Compound, Space group, System, Functional, Share of the equilibrium shape on {001} [%]
BaIr2GeSi, P4/nmm, face: (0 0 1), r2SCAN, 26